Computed values

beta-LiErO2 / r2SCAN / maximum phonon frequency ω_max at the Gamma point (no NAC): 658 cm⁻¹ / Raman efficiency of the most intense line between 120 and 400 cm⁻¹: 8.2 10⁻⁹ per cm and steradian / area of the most intense Raman band in the 120–400 cm⁻¹ range as a percentage of the full-spectrum area: 7 % / combined scattering efficiency of all Raman peaks from 120 to 400 cm⁻¹ (longitudinal optical phonons omitted): 38.2 10⁻⁹ per cm and steradian
YAl3Ge3 (P63/mmc, no. 194) / r2SCAN / maximum phonon frequency ω_max at the Gamma point (no NAC): 413 cm⁻¹ / lowest optical phonon frequency: -161 cm⁻¹
Sc8C3N (R-3m) / r2SCAN / maximum phonon frequency ω_max at the Gamma point (no NAC): 601 cm⁻¹ / lowest optical phonon frequency: 172 cm⁻¹ / rms vibrational wavenumber: 332 cm⁻¹
GeSi3O8 (P3221, no. 154) / r2SCAN / maximum phonon frequency ω_max at the Gamma point (no NAC): 1170 cm⁻¹ / phonon frequency ω of the strongest Raman-active mode with 120 < ω < 400 cm⁻¹: 226 cm⁻¹ / Raman efficiency of the most intense line between 120 and 400 cm⁻¹: 30.0 10⁻⁹ per cm and steradian / area of the most intense Raman band in the 120–400 cm⁻¹ range as a percentage of the full-spectrum area: 22 % / combined scattering efficiency of all Raman peaks from 120 to 400 cm⁻¹ (longitudinal optical phonons omitted): 51.8 10⁻⁹ per cm and steradian
CaPrSi3 (Cmcm) / r2SCAN / maximum phonon frequency ω_max at the Gamma point (no NAC): 475 cm⁻¹ / lowest optical phonon frequency: -122 cm⁻¹
TiMoC2 (R-3m, no. 166) / r2SCAN / maximum phonon frequency ω_max at the Gamma point (no NAC): 727 cm⁻¹ / lowest optical phonon frequency: 138 cm⁻¹ / rms vibrational wavenumber: 426 cm⁻¹
BaAu3Bi3 (Pmmn) / r2SCAN / maximum phonon frequency ω_max at the Gamma point (no NAC): 112 cm⁻¹ / lowest optical phonon frequency: -2 cm⁻¹
BaAu4Ga4 (I4/m, no. 87) / r2SCAN / maximum phonon frequency ω_max at the Gamma point (no NAC): 218 cm⁻¹ / lowest optical phonon frequency: 29 cm⁻¹ / vibrational frequency of barium moving in phase with its own copies: 66.2 cm⁻¹
CsSmMnSe3 (Cmcm) / r2SCAN / maximum phonon frequency ω_max at the Gamma point (no NAC): 252 cm⁻¹ / IR intensity ratio I_max/ΣI: 30 % / integrated intensity of the strongest infrared band: 305 km/mol per formula unit / summed intensity of all IR-active modes per unit volume: 5.29 km/mol per Å³ / position of the strongest IR band: 122 cm⁻¹
BaAg2Au3 (P6/mmm) / r2SCAN / maximum phonon frequency ω_max at the Gamma point (no NAC): 173 cm⁻¹ / lowest optical phonon frequency: 39 cm⁻¹ / vibrational frequency of barium moving in phase with its own copies: 72.5 cm⁻¹
ErB2C2 (P4/mbm, no. 127) / r2SCAN / maximum phonon frequency ω_max at the Gamma point (no NAC): 1360 cm⁻¹ / lowest optical phonon frequency: 112 cm⁻¹ / rms vibrational wavenumber: 700 cm⁻¹
CeCr(BO3)2 (R-3) / r2SCAN+U / maximum phonon frequency ω_max at the Gamma point (no NAC): 1249 cm⁻¹ / IR intensity ratio I_max/ΣI: 62 % / integrated intensity of the strongest infrared band: 5990 km/mol per formula unit / summed intensity of all IR-active modes per unit volume: 88.07 km/mol per Å³ / position of the strongest IR band: 1222 cm⁻¹